Simulation summary

When monoclinic Ni3 O16 Zn10 (space group C2/m, No. 12) is calculated with r2SCAN+U, the D_calc is 6.17 g/cc and the energy above the convex hull of competing phases is 93 meV atom⁻¹.
We ran r2SCAN+rVV10 on hexagonal Ac1 Pb1 Pt1 (space group P-6m2, No. 187) and found that its formation energy per atom is -0.89 eV atom⁻¹.
When cubic Cd3 Sn1 (space group Pm-3m, No. 221) is calculated with r2SCAN+rVV10, the ħω_p,a is 9.49 eV, the unscreened plasma frequency along b is 9.49 eV, the ω_p (E ∥ c) is 9.49 eV and the largest plasma energy ħω_p along any direction is 9.49 eV.
When monoclinic Nb1 O6 Ti2 (space group C2/m, No. 12) is calculated with r2SCAN+U, the modulus of rigidity is 109 GPa and the modulus of elasticity in tension is 283 GPa.